At the r2SCAN level, Ti3Si2 (P4/mbm) shows a heat of formation of -0.8 eV atom⁻¹.